1. amorphous Al₂O₃ surface model (OH coverage = 7.2 nm⁻²), band of the bend of OH bonded to two Al (the highest in wavenumber of 4 such; one mode per cell) at the reacting site after the step O-H* + HfCl4 → O-HfCl3* + HCl, 1.1 nm² cell: DFT-PBEsol (remark: not checked against measurements; one small patch, and a learned potential made the glass; other bonds also changed, which the equation doesn't show; the product may have lower forms) infrared intensity (per cell, field normal to the surface) 4.1 km/mol